Calculated properties

r2SCAN with semicore states gives an In atom (bonded to 5 O at 2.05 to 2.18 Å) in amorphous InGaZnO<sub>4</sub> (a-InGaZnO<sub>4</sub>) (pristine, quenched model 5) (remark: such values missed their lab check, which had only other elements; a learned potential made the glass) a ¹¹⁵In nuclear quadrupole coupling constant (C_Q) of -102 MHz.